* Cr2GaNaO8 [C2/m]: DFT (r2SCAN) off-diagonal share of κ_lat at room temperature with the r2SCAN meta-GGA 15 %, r2SCAN Boltzmann-transport lattice thermal conductivity anisotropy (highest/lowest direction) at room temperature 3.07, τ_4ph⁻¹/τ_tot⁻¹ for heat-carrying modes (r2SCAN-BTE, T = 300 K) 21 %
* SrNa2Se2 [P-3m1]: hybrid DFT (HSE06) calculated smallest valence-to-conduction band separation at the same k-point 3.39 eV